Simulation summary

- VPb2O4 (space group I4/mmm): r2SCAN meta-GGA magnetic moment per atom 0.14 μ_B/atom